First-principles data

Within DFT (r2SCAN), Rh on Si's site in TiSi (Pnma) (remark: not checked against measurements) is found to have a heat of solution of rhodium (references: bulk Rh and bulk Si) of 0.94 eV. One CH4 molecule in glassy As<sub>2</sub>Se<sub>3</sub> (at the minimum-energy site of one simulation cell, centre 2.97 Å from the closest atom of the guest-free glass, closest contact H···Se = 2.78 Å) was studied in rev-vdW-DF2 on r2SCAN+rVV10 geometries (remark: not checked against measurements; a learned potential made the glass), where its ΔE<sub>sol</sub> (free gas → dissolved state, negative if exothermic) equals -0.10 eV. Within optB86b-vdW on r2SCAN geometries, cadmium on the tantalum site in Ta<sub>4</sub>N<sub>3</sub> (#139) (NaCl-type lattice with ordered vacancies, most favourable of the nonequivalent sites) (remark: not checked against measurements) is found to have a heat of solution of cadmium (references: bulk Cd and bulk Ta) of 3.11 eV. an P atom inserted into amorphous ZrB<sub>2</sub> (starting positions at the largest voids, after relaxation, mean over sites) was studied in PBEsol on r2SCAN geometries (remark: not checked against measurements; a learned potential made the glass), where its heat of solution relative to bulk P equals -0.30 eV. One Kr atom in amorphous Ga2O3 (at one cell's lowest site, centred 2.38 Å from the nearest atom of the undisturbed glass, closest contact Kr to O 2.68 Å) was studied in rev-vdW-DF2 on r2SCAN+rVV10 geometries (remark: not checked against measurements; a learned potential made the glass), where its ΔE<sub>sol</sub> (free gas → dissolved state, negative if exothermic) equals 1.41 eV. Platinum on the boron site in titanium diboride (#191) was studied in optB86b-vdW on r2SCAN geometries (remark: not checked against measurements; may not be converged with the cell's size), where its heat of solution of platinum (references: bulk Pt and bulk B) equals 5.58 eV. an extra Be atom in amorphous TaB2 (relaxed from the largest voids, mean over sites) was studied in DFT (r2SCAN) (remark: not checked against measurements; a learned potential made the glass), where its heat of solution relative to bulk Be equals -0.03 eV. K on Al's site in OsAl (Pm-3m) (rich limits set by the pure elements or spontaneous vacancies, ignoring other compounds) was studied in DFT (r2SCAN) (remark: not checked against measurements), where its solution energy of K under Os-rich conditions, relative to bulk K equals 8.00 eV and its solution energy of K under Al-rich conditions, relative to bulk K equals 8.89 eV. S bound to the Si vacancy in rhodium silicide (#62) (6 Rh and 2 Si around the S atom, energy to form the vacancy counted, S<sub>2</sub> gas as the S source, removed Si placed in a pure Si reservoir) was studied in PBEsol on rescaled r2SCAN geometries (remark: not checked against measurements), where its solution energy without ZPE correction equals 0.64 eV and its energy of solution corrected for zero-point vibrations using r2SCAN frequencies equals 0.67 eV. Within optB86b-vdW on r2SCAN geometries, Bi on Cu's site in CuAl2 (I4/mcm) (remark: not checked against measurements) is found to have a heat of solution of bismuth (references: bulk Bi and bulk Cu) of 3.05 eV. Within RPBE on r2SCAN geometries, rhodium on the nitrogen site in hafnium nitride (#225) (rich limits from the elemental reference phases or the onset of spontaneous vacancy formation, neglecting secondary compound phases) (remark: not checked against measurements) is found to have a solution energy of Rh under Hf-rich conditions, relative to bulk Rh of 2.74 eV and a solution energy of Rh under N-rich conditions, relative to bulk Rh of 3.51 eV. Within RPBE on r2SCAN geometries, scandium on the ruthenium site in Al<sub>3</sub>Ru<sub>2</sub> (#139) (remark: not checked against measurements) is found to have a heat of solution of scandium (references: bulk Sc and bulk Ru) of 1.30 eV. He trapped at a vacancy of Ta in Ta2N (P-31m) (He next to 3 N, including the vacancy's formation, He taken from He gas, removed Ta referred to the pure element) was studied in PBEsol on rescaled r2SCAN geometries (remark: not checked against measurements), where its solution energy without ZPE correction equals 3.71 eV and its energy of solution corrected for zero-point vibrations using r2SCAN frequencies equals 3.80 eV. The beryllium interstitial in tantalum disilicide (#180) was studied in optB86b-vdW on r2SCAN geometries (remark: not checked against measurements), where its heat of solution of Be from bulk beryllium equals 1.69 eV. Germanium on the boron site in tantalum diboride (#191) was studied in optB86b-vdW on r2SCAN geometries (remark: not checked against measurements), where its heat of solution of germanium (references: bulk Ge and bulk B) equals 5.16 eV. Within DFT (r2SCAN), the zirconium interstitial in tungsten mononitride (#221) (remark: not checked against measurements) is found to have a heat of solution of Zr from bulk zirconium of -1.02 eV. Germanium on the nickel site in Al<sub>3</sub>Ni<sub>2</sub> (#164) (rich limits from the elemental reference phases or the onset of spontaneous vacancy formation, neglecting secondary compound phases) was studied in DFT (r2SCAN) (remark: not checked against measurements), where its solution energy of Ge under Ni-rich conditions, relative to bulk Ge equals 2.05 eV and its solution energy of Ge under Al-rich conditions, relative to bulk Ge equals 0.45 eV. Within optB86b-vdW on r2SCAN geometries, rhenium on the silicon site in nickel disilicide (#225) (rich limits from the elemental reference phases or the onset of spontaneous vacancy formation, neglecting secondary compound phases) (remark: not checked against measurements) is found to have a solution energy of Re under Ni-rich conditions, relative to bulk Re of 0.90 eV and a solution energy of Re under Si-rich conditions, relative to bulk Re of 1.40 eV. Within PBEsol on r2SCAN geometries, indium on the niobium site in niobium nitride (#187) (remark: not checked against measurements) is found to have a heat of solution of indium (references: bulk In and bulk Nb) of 5.07 eV. Within r2SCAN+rVV10 on rescaled r2SCAN geometries, interstitial N in Ag (Fm-3m) (most stable site, N next to 6 Ag, N taken from N2 gas) (remark: the same calculation in r2SCAN missed its lab check on heats of solution) is found to have a solution energy without ZPE correction of 3.06 eV and an energy of solution corrected for zero-point vibrations using r2SCAN frequencies of 3.05 eV. Silver on the carbon site in zirconium carbide (#225) (rich limits from the elemental reference phases or the onset of spontaneous vacancy formation, neglecting secondary compound phases) was studied in RPBE on r2SCAN geometries (remark: not checked against measurements), where its solution energy of Ag under Zr-rich conditions, relative to bulk Ag equals 3.47 eV and its solution energy of Ag under C-rich conditions, relative to bulk Ag equals 4.34 eV. an Zn atom inserted into amorphous Ta<sub>3</sub>N<sub>5</sub> (charge q = +2, E<sub>F</sub> − E<sub>VBM</sub> = E<sub>g</sub>/2, mean of the per-cell minimum-energy sites) was studied in DD-PBE0 on r2SCAN geometries (remark: not checked against measurements; a learned potential made the glass), where its solution energy relative to a free Zn atom equals -2.70 eV. Within rev-vdW-DF2 on r2SCAN+rVV10 geometries, one N2 molecule in glassy MgAl<sub>2</sub>O<sub>4</sub> (at the minimum-energy site of one simulation cell, centre 2.42 Å from the closest atom of the guest-free glass, closest contact N···Al = 1.97 Å) (remark: not checked against measurements; a learned potential made the glass; the gas is partly an ion, which semilocal DFT favours) is found to have a ΔE<sub>sol</sub> (free gas → dissolved state, negative if exothermic) of 1.97 eV. Within PBE0-D3(BJ) on r2SCAN+rVV10 geometries, one Ar atom in a-SiOₓ (x = 1.5, Si<sub>44</sub>O<sub>66</sub> model) (at the minimum-energy site of one simulation cell, centre 3.08 Å from the closest atom of the guest-free glass, closest contact Ar···O = 3.14 Å) (remark: not checked against measurements; the glass is a bond-switching model) is found to have a ΔE<sub>sol</sub> (free gas → dissolved state, negative if exothermic) of -0.19 eV.